[r²SCAN] (110)-oriented tetragonal HfZrAuAg surface (space group No. 99), film thickness 7.3 Å: density of states within about 0.2 eV of the Fermi energy = 0.793 states/eV per atom
[PBEsol] (0001)-oriented rhombohedral Mg3Au2Ag2 surface (space group No. 166), film thickness 6.7 Å: density of states within about 0.2 eV of the Fermi energy = 0.343 states/eV per atom
[HSE06] (10-10)-oriented hexagonal Hf2Fe3Sn surface (space group No. 194), film thickness 13.1 Å: density of states within about 0.2 eV of the Fermi energy = 0.359 states/eV per atom, spin polarisation near the Fermi level = -3.30 %, largest atomic spin magnetic moment = 3.225 Bohr magnetons
[PBEsol] (010)-oriented orthorhombic TaMn2B4 surface (space group No. 71), film thickness 4.7 Å: density of states within about 0.2 eV of the Fermi energy = 0.522 states/eV per atom, spin polarisation near the Fermi level = -16.79 %, largest atomic spin magnetic moment = 2.347 Bohr magnetons
[HSE06] (010)-oriented monoclinic ZrMo3C2N2 surface (space group No. 12), film thickness 4.4 Å: density of states within about 0.2 eV of the Fermi energy = 0.251 states/eV per atom
[optB88-vdW] (001)-oriented tetragonal Y2SiS surface (space group No. 141), film thickness 11.3 Å: density of states within about 0.2 eV of the Fermi energy = 0.138 states/eV per atom
[r²SCAN] (10-11)-oriented hexagonal MnSn surface (space group No. 191), film thickness 10.6 Å: density of states within about 0.2 eV of the Fermi energy = 0.560 states/eV per atom, spin polarisation near the Fermi level = -17.82 %, largest atomic spin magnetic moment = 4.085 Bohr magnetons
[PBEsol+SOC] Mo2CoNi (space group I4/mmm): density of states within about 0.2 eV of the Fermi energy = 0.843 states/eV per atom, largest atomic spin magnetic moment = 0.576 Bohr magnetons, magnitude of the largest atomic orbital magnetic moment = 0.033 Bohr magnetons
[r²SCAN] (110)-oriented orthorhombic Zr3GaN surface (space group No. 63), film thickness 6.4 Å: density of states within about 0.2 eV of the Fermi energy = 0.951 states/eV per atom
[r2SCAN+SOC] (100)-oriented orthorhombic CaYZn4 surface (space group No. 71), film thickness 6.6 Å: density of states within about 0.2 eV of the Fermi energy = 0.755 states/eV per atom
[r²SCAN] hexagonal MoAs (molybdenum monoarsenide) (space group No. 187): density of states within about 0.2 eV of the Fermi energy = 0.429 states/eV per atom, average v_F = 5.641 10⁵ m/s
[PBEsol] (010)-oriented orthorhombic TaRu3Co2Al4 surface (space group No. 38), film thickness 4.2 Å: density of states within about 0.2 eV of the Fermi energy = 0.974 states/eV per atom, spin polarisation near the Fermi level = -25.24 %, largest atomic spin magnetic moment = 1.216 Bohr magnetons
[PBEsol] hexagonal CoNi2InSb (space group No. 187): density of states within about 0.2 eV of the Fermi energy = 0.883 states/eV per atom, Hill-averaged shear modulus G_H = 57.99 GPa, E_Hill = 153.8 GPa, C11 = 243.2 GPa, C12 = 157.1 GPa, C13 = 65.96 GPa
[HSE06] Nb4W5Mo (space group P4/mmm): density of states within about 0.2 eV of the Fermi energy = 0.442 states/eV per atom
[PBEsol] MoRu6, (001) film, about 12 Å thick ({210} on the underlying cubic axes), with Fe for the outermost Ru: density of states within about 0.2 eV of the Fermi energy = 1.129 states/eV per atom, spin polarisation near the Fermi level = -11.49 %, largest atomic spin magnetic moment = 2.536 Bohr magnetons
[TM] NdCo2B2 (space group I4/mmm): density of states within about 0.2 eV of the Fermi energy = 1.183 states/eV per atom, spin polarisation near the Fermi level = 66.07 %, largest atomic spin magnetic moment = 2.989 Bohr magnetons
[PBEsol] (100)-oriented monoclinic Co2Pt5Ni3 surface (space group No. 12), film thickness 8.1 Å: density of states within about 0.2 eV of the Fermi energy = 1.441 states/eV per atom, spin polarisation near the Fermi level = -60.92 %, largest atomic spin magnetic moment = 2.047 Bohr magnetons
[r2SCAN+SOC] SrAuIn (space group Pnma), (100) surface, 15.3 Å film: density of states within about 0.2 eV of the Fermi energy = 0.545 states/eV per atom
[r²SCAN] (100)-oriented orthorhombic SnSi4C2Ge3 surface (space group No. 44), film thickness 5.2 Å: density of states within about 0.2 eV of the Fermi energy = 0.332 states/eV per atom
[HSE06] AuCu5Sn6 (space group P-31m), (11-20) surface, 3.6 Å film (remark: doubtful): density of states within about 0.2 eV of the Fermi energy = 0.358 states/eV per atom
[PBEsol] cubic CrMnCoSi (space group No. 216) (remark: doubtful): density of states within about 0.2 eV of the Fermi energy = 0.303 states/eV per atom, average v_F = 1.420 10⁵ m/s, spin polarisation near the Fermi level = 66.92 %, Hill-averaged shear modulus G_H = 104.8 GPa, E_Hill = 271.5 GPa, C11 = 306.8 GPa
[r2SCAN+SOC] HfNb2CN2 (space group I4mm), (110) surface, 8.9 Å film: density of states within about 0.2 eV of the Fermi energy = 0.321 states/eV per atom
[PBEsol] (001)-oriented monoclinic Ag2CuIn4 surface (space group No. 12), film thickness 10.5 Å (remark: doubtful): density of states within about 0.2 eV of the Fermi energy = 0.424 states/eV per atom
[SG4] Pd5Zn4Al (space group P4/mmm): density of states within about 0.2 eV of the Fermi energy = 0.329 states/eV per atom